formula & symmetry & case & theory & remark & result & lab value \\
\hline
AuTi & P$\bar{6}$m2, #187 & superlattice, 3/3 stacking & PBE & - & density of states within about 0.4 eV of the Fermi energy 0.875 states/eV per atom & - \\
In$_{2}$ZnS$_{4}$ & - & atomically thin sheet, double layer, interlayer rotation 180°, S over a subsurface S site & PBE+D3(BJ) & doubtful & electron work function 6.81 eV & - \\
ordered Ta$_{0.5}$Nb$_{0.5}$As$_{0.5}$P$_{0.5}$ & Pmm2, #25 & superlattice, 2/2 stacking & PBEsol & - & density of states within about 0.4 eV of the Fermi energy 0.229 states/eV per atom & - \\
Zn4SeSTe2 & P3m1 & 1 + 1 superlattice & PBE & - & bulk modulus B$_{0}$ 51 GPa & - \\
GaTi$_{2}$C MAX phase & P6$_{3}$/mmc, #194 & - & PBEsol & - & formation energy per atom -0.83 eV per atom & - \\
rock-salt AlP & Fm-3m & - & LDA & - & formation energy per atom -0.39 eV per atom & AlP (sphalerite, F-43m): formation enthalpy -166.6 kJ/mol \\
SiC & P$\bar{6}$m2, #187 & - & GFN1-xTB (tight binding) & - & calculated energy gap 2.25 eV & SiC (3C): band gap 2.3 eV (indirect; same value listed for 0 K and room temperature) \\
TaYGe$_{2}$ & Pmc2$_{1}$, #26 & - & PBEsol & - & formation energy per atom -0.48 eV per atom & - \\
Ni$_{3}$Co$_{3}$N$_{2}$ & P312, #149 & superlattice, 2/2 stacking & PBE & - & total magnetic moment per atom 0.32 μ_B/atom & - \\
ordered Hf$_{0.5}$Zr$_{0.5}$NbSe$_{4}$ & P2/m, #10 & - & r2SCAN+D3(BJ) & - & cell volume per atom 23.4 Å³/atom & - \\
SnSSe & - & atomically thin sheet & PBEsol+D3(BJ)+SOC & doubtful: it includes the strain energy of another functional's geometry & formation energy per atom -0.34 eV per atom & - \\
B2 KCl & - & - & RPBE & - & Voigt–Reuss–Hill shear modulus 5.08 GPa; VRH-averaged elastic modulus E 13.66 GPa; C$_{11}$ 41.83 GPa; C$_{12}$ 1.03 GPa; C$_{44}$ 0.90 GPa; Poisson's ratio ν$_{H}$ in the Hill approximation 0.344 & KCl (Fm-3m): shear modulus 9.3 GPa; KCl (NaCl structure, Fm-3m): Young's modulus 24.25 GPa (polycrystal, 298 K, Voigt-Reuss-Hill average of single-crystal constants, from single-crystal elastic constants), Poisson's ratio 0.278 (polycrystal, 298 K, Voigt-Reuss-Hill average of single-crystal constants, from single-crystal elastic constants) \\
NbNaO$_{3}$ & R3c, #161 & - & GLLB-SC & - & calculated energy gap 5.11 eV & NbNaO3 (Pbcm): band gap 3.4 eV (photoconductivity) \\
Bi$_{2}$Se$_{3}$ & - & atomically thin sheet, bilayer, parallel stacking, Se over Bi & PBE+D3(BJ) & - & binding energy per unit area between the two layers 0.338 J m-2 & - \\
PdIrCo4Pt2 & P2/m & 1 + 1 superlattice & PBE & - & total magnetic moment per atom 1.09 μ_B/atom & - \\
ordered Hf$_{0.5}$Zr$_{0.5}$TiNbN$_{3}$ & P3m1, #156 & superlattice, 2/2 stacking & PBEsol & - & density of states within about 0.4 eV of the Fermi energy 0.387 states/eV per atom & - \\